stibnite Sb₂S₃ [#62] by HSE06+D3(BJ) => theoretical widest band gap in the vicinity of the Fermi level 1.824 eV, theoretical electronic gap between occupied and empty levels 1.824 eV [expt.: band gap = 1.63 eV (300 K, direct)]
HgPdLa [#157], Zn substituting for Pd (Zn_Pd) (next to 6 Hg and 3 La), 1 out of 9 by AM05 (remark: doubtful: it includes the strain energy of another functional's geometry) => ΔE_sub 0.62 eV
Sc3CoIn3Ge2 [P-62m] by r²SCAN => DOS within ~0.2 eV of EF 0.344 states/eV per atom
Nb₁₁Ta, thin film exposing the (001) face, t ≈ 15 Å, outermost Nb atoms replaced with W by r²SCAN => DOS within ~0.2 eV of EF 1.346 states/eV per atom
Pb₆S₅Se [#47], As substituting for S (As_S) (site 3 of 3), 1 out of 10 by N12 => theoretical widest band gap in the vicinity of the Fermi level 0.341 eV, theoretical electronic gap between occupied and empty levels 0.000 eV
Ga₂In₂S₅Se [#5] by PBEsol (remark: doubtful: the gap is so narrow that the bands may be crossed or inverted) => theoretical band gap 0.05 eV
SnGe₇C₂ [#119], (100) face, film thickness 3.7 Å by r²SCAN => surface energy γ 0.68 J/m²
HfSn2S6 [P-31m], sheet, 3 layers by HISS => theoretical lowest direct band-gap energy E_dir 2.325 eV
PtNb [#123], Zr substituting for Nb (Zr_Nb), 1 out of 16 by MACE-MPA-0 (machine-learned potential) => ΔE_sub -0.24 eV
CdMgZn₂S₃Se [#6] by LDA (remark: doubtful) => mh* (harmonic average over directions) 0.611 m_e
SrBeAsH [P4/nmm], neutral H vacancy, 32-atom cell, from the pure elements by r2SCAN+rVV10 (remark: doubtful: it includes the strain energy of another functional's geometry) => defect formation enthalpy ΔHf 1.62 eV
Ag₂Au [#141], neutral Ag-on-Au antisite defect (Ag_Au), supercell of 24 atoms by TM => DOS within ~0.4 eV of EF 0.304 states/eV per atom
HfLi₂Cs₂Se₄ [#21] by r²SCAN => theoretical widest band gap in the vicinity of the Fermi level 3.051 eV, theoretical electronic gap between occupied and empty levels 3.051 eV
MoW₃S₆Te₂ [#156], neutral Te vacancy (V_Te) (next to 3 W), supercell of 36 atoms by r2SCAN+D3(BJ) => theoretical electronic gap between occupied and empty levels 0.000 eV
PdY₂Se [#166], (112̄0) face, film thickness 7.9 Å by TM => DOS within ~0.2 eV of EF 0.407 states/eV per atom
Fe2SnF6 [C2/m] by PBEsol => cell volume per atom 13.9 A^3/atom
Heusler GaNi₂Nb [#225], (110) face, film thickness 4.2 Å by PBEsol => DOS within ~0.2 eV of EF 0.856 states/eV per atom
Al₂Ti [#59], (010) face, film thickness 3.7 Å by r²SCAN => surface energy γ 1.64 J/m²
Al₃GaInP₅ [#44], (100) face, film thickness 7.8 Å by LDA => ionisation energy 5.63 eV
Zr2TiC2 [C2/m] by r²SCAN => cell parameter a 10.41 angstrom, unit cell dimension b 4.702 angstrom, lattice parameter c 6.445 angstrom, D_calc 5.804 g/cc, average nearest-neighbor distance 2.169 angstrom, cell angle beta (conventional cell) 112.7 °
Cd2OSe [Cmc21] by HSE06 (remark: doubtful: it includes the strain energy of another functional's geometry) => ΔEf -0.80 eV/atom
Rb2LiRhH6 [P-3m1], (11-20) surface, 8.9 Å film by HISS => ionisation energy 5.74 eV
Rb3AuSn4 [Pmmn], (001) surface, 13.1 Å film by LDA => ionisation energy 3.26 eV
Ni₂PdCoFe₂ [#12], (100) face, film thickness 15.1 Å by r²SCAN => magnetization M 1.62 μB per atom
diamond-cubic Ge [#227], substitutional Nb impurity (Nb_Ge), 1 out of 32 by GFN1-xTB (tight binding) => theoretical electronic gap between occupied and empty levels 0.000 eV
MoVTa₄C₄ [#2], W substituting for Ta (W_Ta) (site 2 of 2), 1 out of 12 by r2SCAN+SOC (remark: doubtful: the cells may differ in a second way, such as a distortion that only some of them made, so their differences needn't come from the stated change) => DOS within ~0.4 eV of EF 0.522 states/eV per atom
Rh₂KP₂ [#139], (101) face, film thickness 3.7 Å by r²SCAN => average nearest-neighbor distance 2.455 angstrom, separation of the film's two opposite outermost atomic planes 2.444 angstrom, smallest interatomic separation 2.210 angstrom
Al₃MgBa₂Ge₄ [#115], neutral Ge vacancy (V_Ge) (site 3 of 3), supercell of 30 atoms by r²SCAN => DOS within ~0.4 eV of EF 0.301 states/eV per atom
In₂ScYN₄ [#65], neutral Sc-on-Y antisite defect (Sc_Y), 32-atom supercell, referenced to the pure elements by LDA (remark: doubtful: it includes the strain energy of another functional's geometry) => defect formation enthalpy ΔHf 0.03 eV
NbTiSi₄ [#12], neutral Ti vacancy (V_Ti), 36-atom supercell, referenced to the pure elements by HSE06 (remark: doubtful: it includes the strain energy of another functional's geometry) => defect formation enthalpy ΔHf 2.18 eV
Al₃CoSc₂ [#194], (101̄0) face, film thickness 9.1 Å by PBEsol => surface energy γ 1.54 J/m²
AlCd₂AgS₄ [#121], (100) face, film thickness 5.7 Å by HSE03 => conduction band minimum below the vacuum level 4.41 eV